DFT results

orthorhombic CaGeSe2 (Pmn21, No. 31) | HSE06 | computed minimum direct band gap 1.41 eV | computed electronic band gap E_g with SOC included 1.35 eV